Computed values

crystal, symmetry, system, method, remark, result
SnIn2S2Te2, I-4m2, -, PET-MAD-S 1.6 (machine-learned potential), -, volume 27.9 Å³/atom
AlCu2GaO4, "P-3m1, No. 164", -, DFT-PBE, doubtful, direction-averaged hole mass mh (harmonic mean) 2.671 m₀
TiCu, P4/nmm, "-4.5% biaxial strain in the (001) plane, other dimensions held", DFT-r2SCAN, -, DOS near EF (about ±0.2 eV) 0.496 states/eV per atom; average electron speed at the Fermi level 4.644 10⁵ m/s
InPt5Si, "P4/mmm, No. 123", -, DFT-PBE, -, volume 16.3 Å³/atom